Q: What does rev-vdW-DF2 give for 2H-WTe2 (space group #194) (at a (0001) biaxial strain of -1.5%)?
A: The lattice constant a is 3.496 Å and the lattice constant c is 14.20 Å.